First-principles data

When n-type carriers in zinc telluride (P6<sub>3</sub>mc, No. 186) is calculated with HSE06+SOC, the Seebeck coefficient at 600 K and a carrier concentration of 1e+18 cm⁻³ is -324 μV/K, the Seebeck coefficient at 600 K and a carrier concentration of 1e+19 cm⁻³ is -154 μV/K and the Seebeck coefficient at 600 K and a carrier concentration of 1e+20 cm⁻³ is -114 μV/K. We ran r2SCAN on CaZnOS (P63mc) and found that its energy above the convex hull is 5 meV per atom, its cohesion energy is 4.43 eV/atom and its mass density is 3.69 g/cc. When CaZnOS (P63mc) is measured, the density is 3.66 g/cm³ (hexagonal, calculated from lattice parameters).